thermal ALD of Mo on Mo(110) from Mo(CH2CHCH2)Cp(CO)2, then O2, then H2, doses: 10 Pa for 2 s then 100 Pa for 10 s then 100 Pa for 10 s, with 5 s purges by a mean-field microkinetic model on r²SCAN+rVV10//rev-vdW-DF2 (worse than guessing on published processes) (remark: this model missed its lab check; the precursor already loosens a ligand as it lands; the model has no sink for the precursor's carbon, so any that stays limits growth; saturation is unsure, as dense layers rebuild the surface; no growth of Mo, with solid MoO2 favoured; that may be false, as this functional puts deposition too far uphill) -> net Mo deposition per ALD cycle at 100 °C 0.00 atoms/nm²